Calculated properties

formula  space group  system  method  remark  Eb of interstitial S to the vacancy (no ZPE, Eb > 0 for attraction) [eV]  vacancy trap binding energy for the sulfur interstitial (attraction positive, r2SCAN ZPVE included) [eV]
tantalum nitride  P-62m  S at a vacancy trap on the N sublattice, S coordinated by 5 Ta and 2 N  r2SCAN+rVV10 on rescaled r2SCAN geometries  not checked against measurements; the small cell strains the interstitial, raising its energy  4.03  4.03